Simulation summary

At the PBE level, a (112̄0)-oriented surface of Al₂O₃ (aluminum(III) oxide) in R3m, no. 160 (10.6 Å thick film) shows an ionization energy of 6.57 eV.